W(110) with a (2×1) overlayer of 0.5 ML O in threefold hollow sites, reaction [C6H6N]* + HfCl4 → Cl* + [C6H6N]HfCl3* at a full inhibitor layer of aniline (bound by aniline → C6H6N* + ½ H2; 3.5 per nm²), less one molecule per cell,, A = 1.70 nm², P = 10 Pa by transition-state theory on r2SCAN+rVV10 (remark: not checked against measurements; from a constrained structure, not a true saddle; other bonds change too; with estimated vibrations) -> log10 of the reverse rate constant in s⁻¹ at 250 °C 1.1